First-principles data

The (210) surface of CdTe (P42/mnm) was studied in r2SCAN+rVV10 (remark: perhaps lowered by a distortion), where its surface formation energy equals 0.33 J/m2.
Within DFT (r2SCAN), NaInPo2 (R-3m) is found to have a ρ of 6.97 g/cm^3, an energy above the convex hull of competing phases of 72 meV per atom, a cohesive energy per atom of 2.47 eV per atom and an electronic density of states at the Fermi level N(E_F) of 0.11 per eV per atom.